First-principles data

[LAK ΔSCF on r2SCAN geometries] InGaZnO₄ in a low-density amorphous state at 4.75 g/cm³, In atom (neighbours O at 1.99, 2.02, 2.15 and 2.24 Å; nearest metal Ga at 2.90 Å; 2.22 Å from the defect) at an O vacancy (charge +2; the missing O was bonded to 2 In and 1 Ga; nearest metals In at 2.2 Å, Ga at 2.3 Å, Zn at 2.8 Å and In at 3.3 Å) (remark: not checked against measurements; a learned potential made the glass; includes a lasting rearrangement of the glass; without the cell's charged background, about 0.2 eV higher per unit of positive charge): XPS chemical shift ΔEb of the In 3d level relative to its mean in the defect-free film = 0.65 eV
[HSE06 ΔSCF on r2SCAN geometries] amorphous In-Ga-O with In:Ga = 1:2, In atom (with a share of the trapped electrons; neighbours O at 2.20, 2.20, 2.22 and 2.40 Å; nearest metal Ga at 2.91 Å; 1.76 Å from the defect) at an O vacancy (charge 0; the missing O was bonded to 1 In and 3 Ga; nearest metals In at 1.8 Å, Ga at 1.9 Å, Ga at 2.3 Å, Ga at 2.3 Å and Ga at 3.2 Å) (remark: not checked against measurements; a learned potential made the glass): XPS chemical shift ΔEb of the In 3d level relative to its mean in the defect-free film = -0.25 eV